Calculated properties

LaSi2TaO8 (I-4m2) by r2SCAN+D3(BJ)-ATM -> ΔHf -3.11 eV/atom
potassium gold antimonide K3Au3Sb2 (R-3m), substitutional Mg on the Au site, 1 out of 12 by DFT-PBE -> a 6.296 Å, c 22.01 Å, average of the 2 shortest interatomic distances from the doping site 2.799 Å, ΔV_atom/V_atom 0.134 %
GeSi5(100) surface (I-4m2), hydrogen-terminated film, 3.9 Å thick by DFT-r2SCAN -> E_vac − E_VBM 5.21 eV
SnSi3Ge4 (P3m1), Bi substituting for Sn, 1 in 4 by DFT-PBE (remark: doubtful: it includes the strain energy of another functional's geometry) -> substitution energy 0.87 eV
Nowotny–Juza ZnLiP(110) surface, 6.1 Å thin film by WC -> E_surf 0.80 J/m2
NaCl-type HfC by MACE-MPA-0 (machine-learned potential) -> volume per atom 12.6 Å3/atom
ZrAsPS6 (Pm) by DFT-PBEsol (remark: doubtful: it includes the strain energy of another functional's geometry) -> ΔHf -0.67 eV/atom
cadmium mercury sulfide CdHgS2 (P3m1), (11-20) surface plane, 4.2 Å thin film by HSE06@PBE -> E_vac − E_CBM 3.73 eV
CoCl2 (P-3m1), sheet, 2 layers by LDA (VWN)+U -> largest on-site spin moment 2.664 μB
hafnium zirconium tantalum sulfide HfZr2TaS8, neutral Zr-site vacancy (site 1 of 2) in a sheet, 24-atom simulation cell, with respect to the elemental phases by PET-MAD-S 1.6 (machine-learned potential) -> E_f 7.57 eV
WHfCN(11-20) surface (P3m1), 8.9 Å thin film by DFT-PBEsol -> E_surf 3.08 J/m2
R8 Ge (R-3), B substituting for Ge (site 2 of 2), 1 in 32 by GFN1-xTB (tight binding) -> DOS near EF (about ±0.4 eV) 0.174 states/eV per atom